Computed values

* InGa₂N₃ in Cm, no. 8, -2% uniaxial strain along [010]: PW91 energy difference ΔE with respect to the unstrained lattice 3.428 meV per atom, longitudinal stress in uniaxial tension (+) or compression (−) -4.189 GPa
* copper (Cu), +0.8% uniaxial strain along [110]: PET-OMat-S (machine-learned potential) energy difference ΔE with respect to the unstrained lattice 0.311 meV per atom, longitudinal stress in uniaxial tension (+) or compression (−) 1.026 GPa
* MgZnO2 in P3m1, +0.8% biaxial strain in the (0001) plane: MACE-MPA-0 (machine-learned potential) energy difference ΔE with respect to the unstrained lattice 1.054 meV per atom, half-trace of the in-plane stress tensor (compression negative) 1.640 GPa
* TlSe-type InGaSe₂, -0.75% biaxial strain in the (110) plane: r²SCAN energy difference ΔE with respect to the unstrained lattice 0.697 meV per atom, half-trace of the in-plane stress tensor (compression negative) -0.519 GPa